niobium trialuminide (space group I4/mmm, tetragonal) (D022 structure, in uniaxial strain normal to (100), lateral lattice held) was studied in r²SCAN (remark: past the first instability in r2SCAN), where its in-plane normal stress along [010] at maximum stress (tension positive) equals 12.3 GPa, its in-plane normal stress component orthogonal to [010] at the stress maximum (positive if tensile) equals 4.60 GPa, its min. Nb-Al distance at max. stress (neighbors defined at zero strain) equals 2.84 angstrom, its d_max(Nb–Al) at peak stress over pairs that are neighbors at zero strain equals 3.23 angstrom, its d_min(Al–Al) at peak stress (neighbor pairs of the unstrained lattice) equals 2.91 angstrom and its d_max(Al–Al) at peak stress over the neighbour pairs of the undeformed lattice equals 3.17 angstrom.